{"formula": "ZnGa2SnN4", "sg": "Pc", "xc": "r2SCANh", "ε_s": 10}
{"formula": "aluminium monosulfide", "sg": "C2/m", "xc": "r2SCAN meta-GGA", "magnetization M [μB per atom]": 0.0}
{"formula": "K2CdSnTe2Se2", "sg": "Fmm2", "xc": "HSE06 hybrid DFT", "calculated energy gap [eV]": 2.1}
{"formula": "PdPo (11-22) surface", "sg": "P63/mmc", "xc": "r2SCAN meta-GGA", "specific surface energy [J/m2]": 0.6}
{"formula": "WReIrB6", "sg": "Ama2", "xc": "r2SCAN meta-GGA", "bulk modulus [GPa]": 332}
{"formula": "Gd2Po4O11", "sg": "C2/c", "xc": "r2SCAN meta-GGA", "remark": "the magnetic order is undecided", "magnetization M [μB per atom]": 0.0}
{"formula": "ScTiNbB6", "sg": "P6mm", "xc": "r2SCAN meta-GGA", "ρ_ph(300 K) along the best-conducting direction (r2SCAN) [μΩ cm]": 9.57}
{"formula": "KTiO(NO3)3", "sg": "P21", "xc": "r2SCAN, of the electrons alone, at long wavelengths", "optical index n": 1.643, "double refraction": 0.081}
{"formula": "Y3Ag2AuTe6", "sg": "P31m", "case": "temperature: 300", "xc": "Boltzmann equation in r2SCAN", "average frequency-normalised phonon linewidth at 300 K (Boltzmann transport, r2SCAN) [%]": 16.82}
{"formula": "In2GeTe3", "sg": "Immm", "xc": "r2SCAN+rVV10", "magnetization M [μB per atom]": 0.0}
{"formula": "Sr2La2HgZnTl2", "sg": "P-4m2", "xc": "r2SCAN meta-GGA", "magnetization M [μB per atom]": 0.0}
{"formula": "Be3SiAs2Se2 (101) surface", "sg": "P-4m2", "xc": "r2SCAN meta-GGA", "remark": "may be polar", "specific surface energy [J/m2]": 0.9}
{"formula": "Ta2Hg", "sg": "I4/mmm", "xc": "r2SCAN meta-GGA", "magnetization M [μB per atom]": 0.0}
{"formula": "Tl2CdTe2", "sg": "Ibam", "xc": "r2SCANh, of the electrons alone, at long wavelengths", "double refraction": 0.035, "optical index n": 3.085}
{"formula": "Pb4Cu2Se4S", "sg": "Cm", "case": "non-spin-polarized", "xc": "r2SCAN meta-GGA", "ΔH_f [eV per atom]": -0.5}
{"formula": "AcGaO3", "sg": "R-3c", "xc": "r2SCANh", "ε_s": 28}